Computed values

Within SevenNet-0 (machine-learned potential), orthorhombic Ge₅Si (space group Imm2) ((001) biaxial strain, ε = +0.5%) is found to have a minimum optical phonon frequency ω_min at the Γ point (imaginary modes negative) of 69.70 1/cm. hexagonal Pd₃Mg₂O₈ (space group P6₃mc) was studied in PET-OMAD-S (machine-learned potential), where its minimum optical phonon frequency ω_min at the Γ point (imaginary modes negative) equals 76.07 1/cm.